DFT results

GGA-PBEsol predicts that Mn$_4$HfSc$_5$ (P4/mmm) has a softest optical mode frequency at q = 0 (negative if unstable) of 50.91 cm-1.

Measurements on unstrained Ti (P63/mmc) find a band gap of 0 eV (a metal, no gap). PBEsol+DMFT predicts that α-Ti (P63/mmc) (+0.5% biaxial strain in the (11-20) plane) has a computed band gap E$_g$ of 0.00 eV.

LAK gives Ga$_2$PdCo$_2$IrMn$_2$ (P$\bar{4}$m2) (P = 4 GPa) a net magnetic moment μ of 1.21 μB/atom.

AM05 gives InV$_2$FeN (P4/mmm) a net magnetic moment μ of 0.36 μB/atom.

GGA-PBEsol predicts that NbMnO$_3$ (R$\bar{3}$c) (in the ferromagnetic phase) has a net magnetic moment μ of 0.82 μB/atom.

r²SCAN predicts that MnSbS$_2$Br (C2/m) (-3% (001) biaxial strain) has a net magnetic moment μ of 1.00 μB/atom.

HSE predicts that Hf$_2$Ba$_3$S$_7$ (I4/mmm) has an electron band mass of 0.27 m_0.

GGA-PBEsol gives TaCoSi (F-43m) (on the lattice of WCoSi) a computed band gap E$_g$ of 1.26 eV.